Calculated properties

- rs-MgO, (001) film, -1% epitaxial strain, I4/mmm structure: r²SCAN+rVV10 (remark: not checked against measurements) ⟨Mg–X⟩ bond length 2.083 angstrom, shortest nearest-neighbour bond length at Mg sites 2.073 angstrom, effective co-ordination number of magnesium 6, largest deviation of Mg from its ideal lattice site 0.00 angstrom, largest deviation of O from its ideal lattice site 0.00 angstrom
- 180° ferroelectric domain wall lying in the (11-20) plane of wurtzite MgS, armchair IDB: r²SCAN+rVV10 mean bond length dav of Mg away from the domain wall 2.445 angstrom, avg. Mg bond length, DW region 2.444 angstrom, ⟨d(Mg)⟩, saddle point of wall motion 2.437 angstrom